MS0 run on TaNbAu2 in P4/mmm, on the lattice of TaNbPd2 finished: electronic density of states near the Fermi level (within about 0.2 eV) = 0.672 states/eV per atom
HSE03+SOC run on Sc2RuCo in Fm-3m finished: electronic density of states near the Fermi level (within about 0.2 eV) = 0.470 states/eV per atom, average Fermi velocity = 6.703 10⁵ m/s
r²SCAN run on SrCaBr2 in R-3m finished: electronic density of states near the Fermi level (within about 0.2 eV) = 0.560 states/eV per atom, average Fermi velocity = 3.170 10⁵ m/s
HSE06 run on Pd2B in Pnnm, under biaxial strain of -1.2% in the (100) plane finished: electronic density of states near the Fermi level (within about 0.2 eV) = 0.209 states/eV per atom, strain energy = 1.872 meV/atom, mean in-plane stress σ∥ (positive = tensile) = -2.143 GPa
r²SCAN run on Nb5In in P4/mmm, under biaxial strain of +3.6% in the (001) plane finished: electronic density of states near the Fermi level (within about 0.2 eV) = 0.748 states/eV per atom, strain energy = 37.03 meV/atom, mean in-plane stress σ∥ (positive = tensile) = 8.456 GPa
HSE06 run on Ag4CuIn in P3m1 finished: electronic density of states near the Fermi level (within about 0.2 eV) = 0.214 states/eV per atom
r²SCAN run on IrAgIn2 in Pmmm finished: electronic density of states near the Fermi level (within about 0.2 eV) = 0.321 states/eV per atom, average Fermi velocity = 8.367 10⁵ m/s, polarization-averaged intraband plasma energy = 5.999 eV, (ρλ)_avg over directions = 12.47 10⁻¹⁶ Ω m²
SG4 run on VIrCo in P63/mmc, under biaxial strain of +0.75% in the (0001) plane finished: electronic density of states near the Fermi level (within about 0.2 eV) = 0.709 states/eV per atom, strain energy = 2.733 meV/atom, mean in-plane stress σ∥ (positive = tensile) = 4.893 GPa